r2SCAN run on trigonal Si2MoVN4 in P3m1, #156 finished: mean atomic volume = 11 Å3/atom
WC run on InAl2NP2 in I-4m2 finished: calculated energy gap = 0.3 eV
PBEsol run on tetragonal ThNBr in P4/nmm, #129, -1% biaxial strain in the (001) plane (remark: doubtful: it relaxed to a cell whose proportions differ from the given one's by over 8%; without LO-TO splitting) finished: highest Γ-point phonon frequency = 567 1/cm
r2SCAN run on rhombohedral K3TeO3F3 in R3, #146 finished: mass density = 3.395 g cm⁻³, average distance from each atom to its closest neighbor = 2.145 angstrom, length of lattice vector a = 6.274 angstrom, mean distance between the K site and its first-shell neighbors = 2.933 angstrom
PET-OMat-S (machine-learned potential) run on orthorhombic Sn3Si2C3 in Fmm2, #42 finished: min. optical phonon freq. at Γ (imag. as negative) = -111.4 1/cm
PET-OMat-S (machine-learned potential) run on hexagonal GaFe3Si2 in P6/mmm, #191, -1.6% biaxial strain in the (0001) plane finished: Γ-point frequency of the computational cell's topmost phonon branch = 459.8 1/cm, strain-induced change in total energy = 10.44 meV/atom, average in-plane stress (tensile positive) = -7.871 GPa
HISS run on tetragonal LaCaBa2Sb2 in P-4m2, #115, on the lattice of Ba2CaScSb2 (remark: without LO-TO splitting) finished: highest Γ-point phonon frequency = 182 1/cm
MACE-MPA-0 (machine-learned potential) run on rhombohedral ordered Mg0.2Zn0.8S0.6Te0.4 in R3m, #160 finished: C44 = 11.20 GPa, VRH Poisson's ratio = 0.339, speed of sound (longitudinal, polycrystalline) = 3.930 km s⁻¹, polycrystalline transverse sound velocity = 1.940 km s⁻¹, Θ_D (elastic) = 222.9 K
PBEsol run on AgAl in P2/m finished: calculated energy gap = 0.0 eV
PBEsol run on trigonal PtSn2S3Se3 in P3m1, #156 finished: calculated minimum direct band gap = 1.090 eV
PET-OMAD-S (machine-learned potential) run on half-Heusler RhTiSb in F-43m, #216 finished: mean atomic volume = 19 Å3/atom
PBEsol run on NiS in F-43m finished: mass density = 4.921 g cm⁻³, average distance from each atom to its closest neighbor = 2.151 angstrom, length of lattice vector a = 4.966 angstrom, smallest separation between any nickel atom and another atom = 2.151 angstrom [experiment: NiS (millerite, R3m): density = 5.25 g/cm³]